LAK on r2SCAN geometries gives a Zn atom (neighbours O at 1.95, 1.96 and 2.04 Å; H at 1.68 Å; nearest metal Zn at 2.97 Å; 1.68 Å from the defect) at an O vacancy holding two H (charge +2; as one H on metal and a hydroxyl; the missing O was bonded to 2 In and 2 Zn; nearest metals Zn at 1.8 Å, In at 2.4 Å, In at 2.4 Å, Zn at 2.8 Å and Zn at 3.6 Å) in amorphous In-Zn oxide (In:Zn = 1:5) (remark: such values missed their lab check; a learned potential made the glass) a quadrupole coupling C_Q of ⁶⁷Zn of 15.7 MHz and a field-gradient asymmetry η of 0.51.
r²SCAN gives a Zn atom (bonded to 4 O; 3.67 Å from the defect) at an O vacancy with one H 3.8 Å away (charge -1; as H on metal; the missing O was bonded to 2 Ga and 1 Zn; the metals nearest to the vacant site are Zn at 1.7 Å, Ga at 1.8 Å, Zn at 2.1 Å, Zn at 2.4 Å and Zn at 2.8 Å) in amorphous Ga-Zn oxide (Ga:Zn = 1:2) (remark: such values missed their lab check; a learned potential made the glass; metals trap two of the electrons, and in HSE06 such forms are almost never as stable as charge +1) a quadrupole coupling C_Q of ⁶⁷Zn of -21.2 MHz and a field-gradient asymmetry η of 0.52.
HSE06 on r2SCAN geometries predicts that a Zn atom (bonded to 4 O; 3.43 Å from the defect) at interstitial H (charge -1; as H on metal; nearest metals Zn at 1.9 Å, In at 1.9 Å, Zn at 1.9 Å, Zn at 3.2 Å and Zn at 3.2 Å) in In-Zn-O in the amorphous phase (In:Zn at. ratio 1:2) (remark: such values missed their lab check; a learned potential made the glass; usually not the lowest form at this charge; includes a lasting rearrangement of the glass; the sign means little, as η is near 1) has a quadrupole coupling C_Q of ⁶⁷Zn of -10.8 MHz.
HSE06 on r2SCAN geometries predicts that a Zn atom (bonded to 5 O; 3.17 Å from the defect) at an O vacancy with one H 2.4 Å away (charge -1; as H on metal; the missing O was bonded to 4 Zn; the metals nearest to the vacant site are Zn at 1.6 Å, Zn at 1.6 Å, Zn at 1.8 Å, Zn at 2.3 Å and Zn at 3.2 Å) in Ga-Zn-O in the amorphous phase (Ga:Zn at. ratio 1:5) (remark: such values missed their lab check; a learned potential made the glass; the structure isn't a minimum in HSE06; it may ionize in a larger cell; metals trap two of the electrons, and in HSE06 such forms are almost never as stable as charge +1) has a quadrupole coupling C_Q of ⁶⁷Zn of -9.6 MHz.